First-principles data

With r2SCAN, we obtain for BBe₂CuS₄ (I-4) (temperature: 300) a r2SCAN-BTE phonon thermal conductivity at 300 K, maximised over all directions of 22.84 W/mK, a lattice contribution to the thermal conductivity at 300 K (directional average, single isotope per element, r2SCAN + BTE) of 22.40 W/mK, a r2SCAN BTE 4ph share of heat-carrying phonon scattering at T = 300 K of 5.8 %, a mean free path above which phonons carry half of the heat at 300 K (Boltzmann transport, r²SCAN) of 295.8 nm, a κ_L along a at 300 K (BTE, r2SCAN) of 22.84 W/mK and a b-axis lattice thermal conductivity at 300 K from the Boltzmann transport equation with r2SCAN of 22.84 W/mK. Calculations on Cs₂KSb (P6₃/mmc) (temperature: 300) with r2SCAN+rVV10 yield a r2SCAN-BTE phonon thermal conductivity at 300 K, maximised over all directions of 0.66 W/mK, a lattice contribution to the thermal conductivity at 300 K (directional average, single isotope per element, r2SCAN + BTE) of 0.58 W/mK, a r2SCAN BTE 4ph share of heat-carrying phonon scattering at T = 300 K of 14.9 %, a mean free path above which phonons carry half of the heat at 300 K (Boltzmann transport, r²SCAN) of 11.4 nm, a κ_L along a at 300 K (BTE, r2SCAN) of 0.53 W/mK and a b-axis lattice thermal conductivity at 300 K from the Boltzmann transport equation with r2SCAN of 0.53 W/mK. Experimentally, CeO2 (Fm-3m) has a thermal conductivity of 12.1 W/(m K) (typical insulator ceramic). With r2SCAN, we obtain for fluorite CeO₂ (temperature: 300) a r2SCAN-BTE phonon thermal conductivity at 300 K, maximised over all directions of 13.96 W/mK, a lattice contribution to the thermal conductivity at 300 K (directional average, single isotope per element, r2SCAN + BTE) of 13.98 W/mK, a r2SCAN BTE 4ph share of heat-carrying phonon scattering at T = 300 K of 4.6 %, a mean free path above which phonons carry half of the heat at 300 K (Boltzmann transport, r²SCAN) of 9.2 nm, a κ_L along a at 300 K (BTE, r2SCAN) of 13.96 W/mK and a b-axis lattice thermal conductivity at 300 K from the Boltzmann transport equation with r2SCAN of 13.96 W/mK. Calculations on Mg₂O₃Zn (Immm) (temperature: 300) with r2SCAN yield a r2SCAN-BTE phonon thermal conductivity at 300 K, maximised over all directions of 20.08 W/mK, a lattice contribution to the thermal conductivity at 300 K (directional average, single isotope per element, r2SCAN + BTE) of 17.72 W/mK, a r2SCAN BTE 4ph share of heat-carrying phonon scattering at T = 300 K of 11.3 %, a mean free path above which phonons carry half of the heat at 300 K (Boltzmann transport, r²SCAN) of 210.1 nm, a κ_L along a at 300 K (BTE, r2SCAN) of 20.08 W/mK and a b-axis lattice thermal conductivity at 300 K from the Boltzmann transport equation with r2SCAN of 16.44 W/mK. Calculations on SnSi2N2 (Cmc21) (temperature: 300) with r2SCAN yield a r2SCAN-BTE phonon thermal conductivity at 300 K, maximised over all directions of 62.73 W/mK, a lattice contribution to the thermal conductivity at 300 K (directional average, single isotope per element, r2SCAN + BTE) of 52.15 W/mK, a r2SCAN BTE 4ph share of heat-carrying phonon scattering at T = 300 K of 4.4 %, a mean free path above which phonons carry half of the heat at 300 K (Boltzmann transport, r²SCAN) of 262.3 nm, a κ_L along a at 300 K (BTE, r2SCAN) of 37.84 W/mK and a b-axis lattice thermal conductivity at 300 K from the Boltzmann transport equation with r2SCAN of 44.60 W/mK. With r2SCAN, we obtain for Cu2HgSiSe4 (I-42m) (temperature: 300) a r2SCAN-BTE phonon thermal conductivity at 300 K, maximised over all directions of 1.46 W/mK, a lattice contribution to the thermal conductivity at 300 K (directional average, single isotope per element, r2SCAN + BTE) of 1.37 W/mK, a r2SCAN BTE 4ph share of heat-carrying phonon scattering at T = 300 K of 27.0 %, a mean free path above which phonons carry half of the heat at 300 K (Boltzmann transport, r²SCAN) of 50.0 nm, a κ_L along a at 300 K (BTE, r2SCAN) of 1.46 W/mK and a b-axis lattice thermal conductivity at 300 K from the Boltzmann transport equation with r2SCAN of 1.46 W/mK. Calculations on O₆RbSbU (P4₁) (temperature: 300) with r2SCAN yield a r2SCAN-BTE phonon thermal conductivity at 300 K, maximised over all directions of 1.12 W/mK, a lattice contribution to the thermal conductivity at 300 K (directional average, single isotope per element, r2SCAN + BTE) of 0.98 W/mK, a r2SCAN BTE 4ph share of heat-carrying phonon scattering at T = 300 K of 10.0 %, a mean free path above which phonons carry half of the heat at 300 K (Boltzmann transport, r²SCAN) of 1.2 nm, a κ_L along a at 300 K (BTE, r2SCAN) of 0.89 W/mK and a b-axis lattice thermal conductivity at 300 K from the Boltzmann transport equation with r2SCAN of 0.89 W/mK. Calculations on ordered ZnTe₀.₈S₀.₂ (Imm2) with r2SCAN+rVV10 yield a r2SCAN-BTE phonon thermal conductivity at 300 K, maximised over all directions of 10.12 W/mK. With r2SCAN+rVV10, we obtain for CaCo₂GeO₆ (R-3) (temperature: 300) a r2SCAN-BTE phonon thermal conductivity at 300 K, maximised over all directions of 34.04 W/mK, a lattice contribution to the thermal conductivity at 300 K (directional average, single isotope per element, r2SCAN + BTE) of 26.22 W/mK, a r2SCAN BTE 4ph share of heat-carrying phonon scattering at T = 300 K of 2.8 %, a mean free path above which phonons carry half of the heat at 300 K (Boltzmann transport, r²SCAN) of 61.1 nm, a κ_L along a at 300 K (BTE, r2SCAN) of 34.04 W/mK and a b-axis lattice thermal conductivity at 300 K from the Boltzmann transport equation with r2SCAN of 34.04 W/mK. With r2SCAN, we obtain for BC₄PSi₄ (R3m) (temperature: 300) a r2SCAN-BTE phonon thermal conductivity at 300 K, maximised over all directions of 390.46 W/mK, a lattice contribution to the thermal conductivity at 300 K (directional average, single isotope per element, r2SCAN + BTE) of 404.83 W/mK, a r2SCAN BTE 4ph share of heat-carrying phonon scattering at T = 300 K of 1.3 %, a mean free path above which phonons carry half of the heat at 300 K (Boltzmann transport, r²SCAN) of 472.6 nm, a κ_L along a at 300 K (BTE, r2SCAN) of 390.46 W/mK and a b-axis lattice thermal conductivity at 300 K from the Boltzmann transport equation with r2SCAN of 390.46 W/mK. With r2SCAN, we obtain for Al₆Mg₅O₁₄ (C2/m) (temperature: 300) a r2SCAN-BTE phonon thermal conductivity at 300 K, maximised over all directions of 26.47 W/mK, a lattice contribution to the thermal conductivity at 300 K (directional average, single isotope per element, r2SCAN + BTE) of 17.86 W/mK, a r2SCAN BTE 4ph share of heat-carrying phonon scattering at T = 300 K of 5.1 %, a mean free path above which phonons carry half of the heat at 300 K (Boltzmann transport, r²SCAN) of 40.4 nm, a κ_L along a at 300 K (BTE, r2SCAN) of 14.26 W/mK and a b-axis lattice thermal conductivity at 300 K from the Boltzmann transport equation with r2SCAN of 26.47 W/mK. With r2SCAN, we obtain for ZrCuSiAs-type AsLaOZn (temperature: 300) a r2SCAN-BTE phonon thermal conductivity at 300 K, maximised over all directions of 7.39 W/mK, a lattice contribution to the thermal conductivity at 300 K (directional average, single isotope per element, r2SCAN + BTE) of 6.00 W/mK, a r2SCAN BTE 4ph share of heat-carrying phonon scattering at T = 300 K of 6.6 %, a mean free path above which phonons carry half of the heat at 300 K (Boltzmann transport, r²SCAN) of 20.0 nm, a κ_L along a at 300 K (BTE, r2SCAN) of 7.39 W/mK and a b-axis lattice thermal conductivity at 300 K from the Boltzmann transport equation with r2SCAN of 7.39 W/mK.